Calculated properties

Q: What does GGA-PBE give for rhombohedral Zr3NbC4 (zirconium niobium carbide) (R-3m, no. 166)?
A: The density of states within about 0.2 eV of the Fermi energy is 0.271 states/eV per atom.

Q: What does PBE+D3(BJ) give for monoclinic NbWS2Se2 (Cm, no. 8)?
A: The density of states within about 0.2 eV of the Fermi energy is 0.495 states/eV per atom.

Task: estimate the r²SCAN result for the (010) face of chalcostibite-type copper antimony diselenide (10.1-Å-thick slab).
Answer: VBM depth below vacuum 5.1 eV
Measurements on CuSbSe2 (Pnma) find an ionisation energy of 4.88 eV (hydrazine solution-processed film).

Q: What does r²SCAN give for Bi(Si) (site 4 of 5) in monoclinic Si5C3 (Pm, no. 6) (substitution level 1/20)?
A: The energy of substitution is 4.2 eV.